DFT results

[r²SCAN] monoclinic Ca₅MnP₄ (space group Cm, No. 8) (remark: not the ground state; doubtful): hole mass (harmonic mean over directions) = 0.504 m_e
[r²SCAN] MgNbCo₂, (110) thin film, approximately 9 Å thick, with Rh on the outermost Co sites: work function = 4.28 eV
[GGA-PBEsol] tetragonal Ti₄WIn₃ (space group P4/mmm, No. 123), neutral W antisite on the In site (W_In) (13-fold site), relative to the pure elements, supercell of 32 atoms: formation energy = 0.33 eV
[OFR2] monoclinic Ta₃NbN₄O₄ (space group C2, No. 5): mean electron effective mass = 0.38 m_e